ordered K₂Te₀.₅Se₀.₅ (space group #123)
functional: vdW-DF3-opt2
formation energy: -1.10 eV/atom

Co2NiRu5 (space group I4/mmm)
functional: GGA-PBEsol
formation energy: 0.17 eV/atom

MgHf2In (space group Fm-3m)
functional: PET-OMAD-S (machine-learned potential)
formation energy: 0.02 eV/atom

ordered TaGe₀.₅Si₁.₅ (space group #99)
functional: GGA-PBEsol
formation energy: -0.44 eV/atom